DFT results

With GGA-PBEsol, we obtain for the (010) surface of Ca2PdCuAl4 (space group Amm2) (6.2 Å film) an electron work function of 3.68 eV. With HSEsol, we obtain for the (100) surface of HfB (space group Cmcm) (10.5 Å film) an electron work function of 3.79 eV. With GGA-PBEsol, we obtain for the (111) surface of Cr2Pt6B (space group Fm-3m) (18.4 Å film) an electron work function of 5.55 eV. Calculations on a (100) slab of tetragonal CaNiSb2 (space group P4/nmm) (10.8 Å thick) with HSE yield an electron work function of 4.22 eV. With SOGGA, we obtain for a nanosheet of hexagonal zirconium(IV) telluride (space group P6_3mc) (1 monolayer) (remark: doubtful) an electron work function of 4.85 eV. With HSE, we obtain for a (100) slab of TaRu2Ge (ca. 8 Å thick, in the ordered crystal's own setting, outermost Ru sites occupied by Cu) an electron work function of 4.27 eV. Calculations on the (10-10) surface of Sc3Pd2Al3Si (space group P-62m) (12.2 Å film) with WC yield an electron work function of 3.11 eV. Calculations on a (100) slab of tetragonal Pt5Au4 (space group I4/mmm) (8.5 Å thick) with r²SCAN yield an electron work function of 5.20 eV. Calculations on a (110) slab of tetragonal Y2RuNi (space group P4/mmm) (11.9 Å thick) with LDA yield an electron work function of 3.72 eV. Calculations on a (101) slab of tetragonal Y2SiS (space group I4_1/amd) (10.1 Å thick) with optB88-vdW yield an electron work function of 4.15 eV. Calculations on chlorine on the selenium site (next to 3 Ta) in a sheet of TaMoSe4 (sublattice concentration 1/24) with r²SCAN yield an electron work function of 5.22 eV. With GGA-PBEsol, we obtain for a (100) slab of orthorhombic Ba3Au4 (space group Immm) (10.9 Å thick) an electron work function of 2.97 eV.